Computed values

[AM05] cubic K2TaCl6 (potassium hexachlorotantalate(IV)) [Fm-3m]: near-Fermi-level density of states (DOS, window half-width ≈ 0.2 eV) = 0.826 states/eV per atom
[PBE] trigonal gold chromium telluride AuCrTe2 [P-3m1], (11-20)-plane biaxial strain: +2%: lattice strain perpendicular to the (11-20) planes = -2.468 %